Computed values

rev-vdW-DF2 predicts that trifluorosulfonium tetrafluoroborate (space group P213) has a magnetic moment of 0.00 μ_B/atom. r2SCAN+U gives NdCuO3 (space group Pnma) (remark: 4f moments left out) a magnetic moment of 0.00 μ_B/atom. r2SCAN+rVV10 predicts that γ-manganous sulfide has a magnetic moment of 0.00 μ_B/atom. r²SCAN gives Ti3Cu3O (space group Fd-3m) a magnetic moment of 0.20 μ_B/atom. r2SCAN+rVV10 predicts that nitrosyl fluoroborate (space group P212121) has a magnetic moment of 0.00 μ_B/atom. r2SCAN+rVV10 gives Ca6BiSbN2 (space group Fm-3m) a magnetic moment of 0.00 μ_B/atom. r²SCAN gives Fe3Co2Al (space group P-3m1) a magnetic moment of 1.79 μ_B/atom. r2SCAN+U gives CaCrP2O7 (space group Cc) (remark: the magnetic order is undecided) a magnetic moment of 0.36 μ_B/atom. r²SCAN gives BeWO(PO4)2 (space group P2/c) a magnetic moment of 0.00 μ_B/atom. r2SCAN+D4 gives dilithium diselenide (space group P63/mmc) a magnetic moment of 0.00 μ_B/atom. r²SCAN gives calcium metagermanate wollastonite a magnetic moment of 0.00 μ_B/atom. r²SCAN gives HgTaO3 (space group P-4n2) a magnetic moment of 0.00 μ_B/atom. r2SCAN+rVV10 gives PbSb3OSe2S2F (space group C2/m) a magnetic moment of 0.00 μ_B/atom. HSE gives FrMgF3 (space group Pm-3m) a magnetic moment of 0.00 μ_B/atom. r2SCAN+rVV10 predicts that W3Si4O8S6 (space group P-1) has a magnetic moment of 0.00 μ_B/atom. r2SCAN+rVV10 gives LuCuZn2Te3Se (space group R3m) a magnetic moment of 0.00 μ_B/atom. r2SCAN+rVV10 predicts that Sc2SbAs (space group R-3m) has a magnetic moment of 0.00 μ_B/atom. HSE predicts that Li2MgCrRe2B6P12 (space group Cm) has a magnetic moment of 0.00 μ_B/atom. r²SCAN gives Cs6Te (space group Fd-3m) a magnetic moment of 0.00 μ_B/atom. r2SCAN+U predicts that Li2SnMoO6 (space group R3) has a magnetic moment of 0.00 μ_B/atom. r²SCAN gives MnFe6Co2 (space group C2/m) a magnetic moment of 2.55 μ_B/atom. r2SCAN+rVV10 gives indium monoarsenide (space group Pa-3) a magnetic moment of 0.00 μ_B/atom. r²SCAN gives Sr2EuNb4O8Te (space group P21/m) (remark: the magnetic order is undecided) a magnetic moment of 0.44 μ_B/atom. r²SCAN predicts that V2CCl2 (space group P-3m1) has a magnetic moment of 0.00 μ_B/atom. HSE gives Na3CuSn2Ge2 (space group Pmmn) a magnetic moment of 0.00 μ_B/atom. r²SCAN predicts that Cs2AlTe2I (space group I-4m2) has a magnetic moment of 0.00 μ_B/atom. r2SCAN+U predicts that SmMoO3 (space group Cmcm) (remark: 4f moments left out) has a magnetic moment of 0.00 μ_B/atom. r²SCAN gives AuGaTe2 (space group Ibam) a magnetic moment of 0.00 μ_B/atom. GGA-PBEsol gives TaReN2 (space group P-6m2) a magnetic moment of 0.00 μ_B/atom. r2SCAN+rVV10 gives LiMoOsIr (space group F-43m) a magnetic moment of 0.00 μ_B/atom. r²SCAN gives ordered Sc0.2Al0.8TiN2 (space group P3m1) a magnetic moment of 0.00 μ_B/atom. HSEsol gives germanium(II) sulfide (space group P63mc) a magnetic moment of 0.00 μ_B/atom.